* orthorhombic AgAuCuTaTe4 (space group P222): HSE06 average electron effective mass 0.84 m_e
* Ba2LaAgF8 (space group I4/mmm): PBEsol average electron effective mass 0.66 m_e
* monoclinic Ba2Cu2HfSeS4 (space group C2/m): HISS average electron effective mass 0.47 m_e
* orthorhombic SiGe2S6 (space group Fdd2): r2SCAN average electron effective mass 2.59 m_e
* monoclinic Sc2In2YN5 (space group C2/m): r2SCAN average electron effective mass 0.52 m_e
* tetragonal Ba4CdTe5 (space group I4/mmm): PBEsol average electron effective mass 0.25 m_e
* ZrRuTe (space group F-43m): WC average electron effective mass 0.37 m_e
* trigonal BaMg2S3 (space group P-3m1): PBEsol average electron effective mass 0.47 m_e
* orthorhombic Sr4SSe3 (space group Pmmm): r2SCAN+D3(BJ)-ATM (remark: doubtful) average electron effective mass 0.39 m_e
* monoclinic La3H2FCl6 (space group Cm): HSE06+D3(BJ) average electron effective mass 0.99 m_e
* tetragonal GaAl2As2Sb (space group I-4m2): PBEsol average electron effective mass 0.07 m_e
* monoclinic YScNb2O8 (space group P2): optB86b-vdW (remark: doubtful) average electron effective mass 3.18 m_e
* monoclinic Na2ZnSnSeS3 (space group Cm): PBEsol average electron effective mass 0.22 m_e
* triclinic CsRbHOCl (space group P1): PBEsol average electron effective mass 0.41 m_e
* orthorhombic CsLiI2 (space group Immm): r2SCAN+D3(BJ)-ATM average electron effective mass 0.37 m_e
* trigonal NiRe2O8 (nickel perrhenate) (space group P-3m1): SCAN+rVV10 (remark: doubtful) average electron effective mass 9.10 m_e